Simulation summary

ALD cycle of MoCp2Cl2 then N₂H₄ depositing Mo thermally on Mo(110), doses: 10 Pa for 2 s then 100 Pa for 10 s, with 5 s purges | a mean-field microkinetic model on rev-vdW-DF2 (worse than guessing on published processes) (remark: this model missed its lab check; the precursor already loosens a ligand as it lands; the model has no sink for the precursor's carbon, so any that stays limits growth; saturation is unsure, as dense layers rebuild the surface; no growth of Mo, with solid C favoured; that may be false, as this functional puts deposition too far uphill) | net growth per cycle (GPC) of Mo at 100 °C 0.00 atoms/nm² | net growth per cycle (GPC) of Mo at 200 °C 0.00 atoms/nm² | net growth per cycle (GPC) of Mo at 300 °C 0.00 atoms/nm² | net growth per cycle (GPC) of Mo at 400 °C 0.053 atoms/nm²
thermal ALD MoSi₂ from Mo(CO)₆ + SiH₂I₂ (in that order) on Mo/Si-terminated tetragonal MoSi₂(110), doses: 10 Pa for 2 s then 100 Pa for 10 s, with 5 s purges | a mean-field microkinetic model on r2SCAN+rVV10//rev-vdW-DF2 (worse than guessing on published processes) (remark: this model missed its lab check; growth from the precursor alone may be false; the model has no sink for the precursor's carbon, so any that stays limits growth; some by-products' volatility is assumed; unlimited, CVD-like growth from an endless supply of gas, with solid C favoured) | net growth per cycle (GPC) of Mo at 300 °C 2.4 atoms/nm² | net growth per cycle (GPC) of Si at 300 °C 4.9 atoms/nm²